crystal  space group  case  functional  remark  result
TiMg6O8  Fm-3m  substitutional Ga on the Mg site, 1/24 substitution  MS-B86bl  -  net spin moment of the cell 1.002 μB; largest spin moment on one atom 0.380 μB
In3CuSr  I4mm  substitutional Fe on the Cu site, 1/5 substitution  HSE06 hybrid DFT  doubtful  net spin moment of the cell 3.267 μB
scheelite-type YVO4  I41/a  P substituting for O, 1 in 16  GGA-PBEsol  -  net spin moment of the cell 1 μB; largest spin moment on one atom 0.312 μB
ZnMgSeTe  R3m  substitutional Bi on the Se site, 1/16 substitution  GGA-PBEsol  -  net spin moment of the cell 1 μB; largest spin moment on one atom 0.232 μB